Simulation summary

With rev-vdW-DF2, we obtain for the reaction RuCp2* + O* → Ru(cyclo[CCHCHCHCH])(Cp)* + OH* on Ru(0001) precovered with 5.0 O per nm² (in-plane cell area 1.59 nm²) (remark: this method missed its lab check on clean surfaces' barriers; the clean surface was searched harder than the layer; only an estimate, as no saddle converged; the clean surface's cell may differ in width) a change in transition-state energy from the clean surface, with both energies relative to the gas of 0.69 eV.
With r2SCAN+rVV10//rev-vdW-DF2, we obtain for the reaction Cu(dmap)2* → Cu(dmap)* + dmap* on Al-terminated θ-CuAl2(001) precovered with 5.5 CH3 per nm² (1.83 nm² cell, dmap: 1-dimethylamino-2-propoxide) (remark: the same calculation in rev-vdW-DF2 missed its lab check on clean surfaces' barriers; the surface itself rearranges; the layer rearranges into a higher form than its reference, and a lower one may exist; it binds differently on the clean surface) a change in transition-state energy from the clean surface, with both energies relative to the gas of 1.08 eV.
With rev-vdW-DF2, we obtain for SiH3I* → SiH3* + I* on Si-terminated C54-TiSi2(111) (15.4 preadsorbed Si/nm²) (in-plane cell area 1.36 nm²) (remark: this method missed its lab check on clean surfaces' barriers; the surface itself rearranges; the layer is metastable; the clean surface's value is doubtful) a change in transition-state energy from the clean surface, with both energies relative to the gas of 0.00 eV.
Calculations on MoOCl4* → MoOCl3* + Cl* on Mo(110) with 5.3 × 10¹⁴ Cl atoms/cm² present beforehand (in-plane cell area 1.12 nm²) with RPBE//rev-vdW-DF2 (remark: the layer rearranges into a higher form than its reference, and a lower one may exist; the clean surface's value is doubtful) yield a change in transition-state energy from the clean surface, with both energies relative to the gas of 2.47 eV.
With r2SCAN+rVV10//rev-vdW-DF2, we obtain for H2* dissociation to 2 H* on acac/Rh(111) at 1.3 acac/nm² (1.57 nm² cell, acac: acetylacetonate) (remark: the same calculation in rev-vdW-DF2 missed its lab check on clean surfaces' barriers; the slab's lower magnetic state isn't used; the clean surface's cell may differ in width) a change in transition-state energy from the clean surface, with both energies relative to the gas of 0.02 eV.
Calculations on the reaction Ni(CO)4* → Ni(CO)3* + CO* on Al/Ni-terminated NiAl(110) precovered with 3.2 CH3 per nm² (in-plane cell area 0.94 nm²) with RPBE//rev-vdW-DF2 (remark: it binds differently on the clean surface) yield a change in transition-state energy from the clean surface, with both energies relative to the gas of -1.09 eV.
With r2SCAN+rVV10//rev-vdW-DF2, we obtain for the reaction Ir(C2H4)* → Ir* + C2H4* on Ir(111) precovered with 3.9 CO per nm² (1.03 nm² cell) (remark: the same calculation in rev-vdW-DF2 missed its lab check on clean surfaces' barriers; the clean surface was searched harder than the layer; DFT didn't follow the whole path) a change in transition-state energy from the clean surface, with both energies relative to the gas of 0.53 eV.
Calculations on the reaction Ni(iPr-amd)2* → Ni(CH3CH(CH3)NC(CH2)NCH(CH3)CH3)(iPr-amd)* + H* on Ni/Si-terminated NiSi(111) precovered with 2.6 H per nm² (1.54 nm² cell, iPr-amd: N,N'-diisopropylacetamidinate) with rev-vdW-DF2 (remark: this method missed its lab check on clean surfaces' barriers; the layer rearranges into a higher form than its reference, and a lower one may exist; it binds differently on the clean surface) yield a change in transition-state energy from the clean surface, with both energies relative to the gas of 0.56 eV.
Calculations on *Al(C2H5)3 decomposition to *Al(C2H5)2 + *C2H5 over the Al-terminated (100) facet of RuAl already covered by 15.8 O adatoms per nm² (in-plane cell area 1.07 nm²) with RPBE//rev-vdW-DF2 (remark: the surface itself rearranges; may include a further rebuilding of the surface; it binds differently on the clean surface) yield a change in transition-state energy from the clean surface, with both energies relative to the gas of -1.06 eV.